DFT results

LaO, slab cut parallel to the (110) plane, slab thickness of about 10 Å
functional: DFT-r2SCAN
work function Φ: 2.34 eV

tetragonal FePtRh₂ [I4̄m2, tetragonal], (100) surface plane, 3.8 Å thick film
functional: vdW-DF2
work function Φ: 5.39 eV

hexagonal In₃La₃Rh₂ [P6̄2m, hexagonal], (101̄0) surface plane, 19.8 Å thick film
functional: DFT-PBEsol
work function Φ: 2.66 eV

tetragonal Cr₃VW₂ [P4/mmm, tetragonal], (110) surface plane, 8.4 Å thick film
functional: TASK
work function Φ: 4.50 eV

NbPd, slab cut parallel to the (100) plane, thickness ≈ 9 Å, indices referred to the ordered cell, V substituted for the outermost Nb
functional: DFT-r2SCAN
remark: doubtful
work function Φ: 4.11 eV

cubic CuMn₄S₈ [F4̄3m, cubic], (001) surface plane, 13.8 Å thick film
functional: WC
remark: not the ground state
work function Φ: 5.34 eV

B₄CaNb, slab cut parallel to the (112̄0) plane, roughly 8 Å in thickness, outermost Ca sites occupied by Sr
functional: DFT-PBEsol
work function Φ: 3.08 eV

Ta7Mo [R-3m], (11-20) surface, 11.5 Å film
functional: DFT-r2SCAN
work function Φ: 4.79 eV